| Formula | Symmetry | Functional | Result |
|---|---|---|---|
| tetragonal RbAuC$_2$ | P4/mmm | r2SCAN | effective hole mass parallel to the ab plane 3.8 mₑ; hole effective mass along c 0.30 mₑ |
| triclinic CuMn$_2$(AsO$_4$)$_2$ | P$\bar{1}$ | r²SCAN+U | m$_h$* (9° from a*) 4.3 mₑ; effective hole mass along a direction 8 degrees from the crystallographic b axis 14 mₑ |
| trigonal LaAlUO$_6$ | P$\bar{3}$1c | r2SCAN | effective hole mass parallel to the ab plane 2.5 mₑ; hole effective mass along c 1.9 mₑ |
| Mg2MnSnO6 | R3 | r²SCAN+U | effective hole mass parallel to the ab plane 11 mₑ; hole effective mass along c 5.7 mₑ |
| CaYBiSe4 | P2/m | r²SCAN+rVV10 | effective mass of holes at 16° to the a-axis 0.30 mₑ; hole mass 16° off the ab-plane normal 0.76 mₑ; m$_h$* (∥ b) 0.91 mₑ |
| rhombohedral CsK$_2$LaCl$_6$ | R3 | r²SCAN+rVV10 | effective hole mass parallel to the ab plane 18 mₑ; hole effective mass along c 26 mₑ |
| triclinic In$_3$ZrF$_7$ | P1 | r²SCAN+rVV10 | hole mass 23° off the ab-plane normal 0.67 mₑ; effective mass of holes at 20° to the a-axis 1.6 mₑ; effective hole mass along a direction 10 degrees from the crystallographic b axis 2.6 mₑ |
| orthorhombic SrAsF$_5$ | Pbcm | r2SCAN | hole effective mass along c 1.6 mₑ; m$_h$* (∥ b) 5.3 mₑ; hole effective mass along a 6.8 mₑ |
| orthorhombic LiInF$_4$ | Pbcn | r2SCAN | hole effective mass along a 4.3 mₑ; hole effective mass along c 16 mₑ |
| triclinic C$_{14}$H$_{15}$BrO$_4$S | P$\bar{1}$ | r²SCAN+rVV10 | effective mass of holes at 7° to the a-axis 2.8 mₑ; m*$_h$ (17° off [1$\bar{1}$0]) 19 mₑ; hole mass 3° off the ab-plane normal 43 mₑ |
| orthorhombic Rb$_2$Zn$_5$P$_4$ | Cmcm | r2SCAN | hole effective mass along a 0.36 mₑ; hole effective mass along c 0.72 mₑ; m$_h$* (∥ b) 0.97 mₑ |
| orthorhombic RbLiP$_2$O$_6$ | Fdd2 | r2SCAN | hole effective mass along c 19 mₑ; hole effective mass along a 28 mₑ; m$_h$* (∥ b) 31 mₑ |
| triclinic C$_{16}$H$_{14}$N$_4$O$_2$S | P$\bar{1}$ | r²SCAN+rVV10 | effective hole mass along a direction 18 degrees from the crystallographic b axis 4.8 mₑ; effective mass of holes at 30° to the a-axis 21 mₑ; hole mass 15° off the ab-plane normal 46 mₑ |
| orthorhombic NiSeO$_4$ | Pmn2$_1$ | r²SCAN+U | hole effective mass along a 3.0 mₑ; hole effective mass along c 8.6 mₑ; m$_h$* (∥ b) 11 mₑ |
| delafossite LuAgO$_2$ | - | r2SCAN | effective hole mass parallel to the ab plane 0.94 mₑ; hole effective mass along c 1.2 mₑ |
| orthorhombic PuOCl$_2$ | Immm | r²SCAN+rVV10 | hole effective mass along a 0.81 mₑ; hole effective mass along c 6.5 mₑ; m$_h$* (∥ b) 33 mₑ |